DFT results

r2SCAN meta-GGA predicts that a substitutionally disordered alloy of Fe0.25Zr0.75Pt3 in Pm-3m, no. 221 has a formation energy of -0.91 eV/atom.

r2SCAN+rVV10 predicts that Ti2Te3 in R-3 has a formation energy of -0.87 eV/atom.